Computed values

[HSE] BeZnGe2As4 (I-4): hole effective mass (harmonic mean over directions) = 0.172 m_0
[r²SCAN] AgCd₂InSe₄ (I4̄2m), Pb substituting for In, 1 in 4: lattice constant a = 6.159 angstrom, lattice constant c = 12.17 angstrom, average nearest-neighbor distance at the 4-coordinate dopant site = 2.798 angstrom, change in average atomic volume = 1.369 %